Computed values

Os4Pd5 in I4/mmm by PET-OMat-S (machine-learned potential) -> elastic constant C44 150.2 GPa, Voigt-Reuss-Hill Poisson ratio ν_VRH 0.295, isotropic aggregate VP 4.844 km s⁻¹, polycrystalline shear wave velocity 2.613 km s⁻¹, Debye temperature ΘD from the average sound velocity 353.0 K
Ag8Si in I4/mmm by PET-OMAD-S (machine-learned potential) -> elastic constant C44 44.60 GPa, Voigt-Reuss-Hill Poisson ratio ν_VRH 0.373, isotropic aggregate VP 3.955 km s⁻¹, polycrystalline shear wave velocity 1.782 km s⁻¹, Debye temperature ΘD from the average sound velocity 235.7 K
Ti3Ru2Al in P4/mmm, on the lattice of Ti3Cu2Al by PET-OMat-S (machine-learned potential) -> elastic constant C44 49.21 GPa, Voigt-Reuss-Hill Poisson ratio ν_VRH 0.345, isotropic aggregate VP 5.649 km s⁻¹, polycrystalline shear wave velocity 2.747 km s⁻¹, Debye temperature ΘD from the average sound velocity 372.8 K
Mn2In3 in P4/m by MACE-MPA-0 (machine-learned potential) (remark: not the ground state) -> elastic constant C44 20.46 GPa, Voigt-Reuss-Hill Poisson ratio ν_VRH 0.396, isotropic aggregate VP 3.070 km s⁻¹, polycrystalline shear wave velocity 1.273 km s⁻¹, Debye temperature ΘD from the average sound velocity 158.9 K
LiO2Br in P42/ncm, keeping the LiO2Cl lattice by SevenNet-l3i5+D3(BJ) (machine-learned potential) -> elastic constant C44 12.65 GPa, Voigt-Reuss-Hill Poisson ratio ν_VRH 0.380
TiCu3Al2 in P63/mmc by SevenNet-0 (machine-learned potential) -> elastic constant C44 8.44 GPa, Voigt-Reuss-Hill Poisson ratio ν_VRH 0.446, isotropic aggregate VP 4.957 km s⁻¹, polycrystalline shear wave velocity 1.547 km s⁻¹, Debye temperature ΘD from the average sound velocity 219.1 K
AgAl5 in P4/mmm by PET-OMat-S (machine-learned potential) -> elastic constant C44 18.98 GPa, Voigt-Reuss-Hill Poisson ratio ν_VRH 0.381, isotropic aggregate VP 5.086 km s⁻¹, polycrystalline shear wave velocity 2.228 km s⁻¹, Debye temperature ΘD from the average sound velocity 293.5 K
NaLiHfF6 in P312 by PET-OMat-S (machine-learned potential) -> elastic constant C44 29.71 GPa, Voigt-Reuss-Hill Poisson ratio ν_VRH 0.278, isotropic aggregate VP 4.268 km s⁻¹, polycrystalline shear wave velocity 2.366 km s⁻¹, Debye temperature ΘD from the average sound velocity 334.9 K
GdF3 in P63/m by GGA-PBEsol -> elastic constant C44 46.10 GPa, Voigt-Reuss-Hill Poisson ratio ν_VRH 0.294, isotropic aggregate VP 4.183 km s⁻¹, polycrystalline shear wave velocity 2.259 km s⁻¹, Debye temperature ΘD from the average sound velocity 312.0 K
BaRh2Sb2 in I4/mmm by PET-MAD-S 1.6 (machine-learned potential) -> elastic constant C44 22.88 GPa, Voigt-Reuss-Hill Poisson ratio ν_VRH 0.329, isotropic aggregate VP 3.250 km s⁻¹, polycrystalline shear wave velocity 1.641 km s⁻¹, Debye temperature ΘD from the average sound velocity 186.7 K
HfNi7 in P-6m2 by MACE-MPA-0 (machine-learned potential) -> elastic constant C44 55.58 GPa, Voigt-Reuss-Hill Poisson ratio ν_VRH 0.343, isotropic aggregate VP 5.088 km s⁻¹, polycrystalline shear wave velocity 2.489 km s⁻¹, Debye temperature ΘD from the average sound velocity 364.4 K
NaCoRhF6 in P312 by PET-OMat-S (machine-learned potential) -> elastic constant C44 17.32 GPa, Voigt-Reuss-Hill Poisson ratio ν_VRH 0.291, isotropic aggregate VP 3.942 km s⁻¹, polycrystalline shear wave velocity 2.142 km s⁻¹, Debye temperature ΘD from the average sound velocity 296.9 K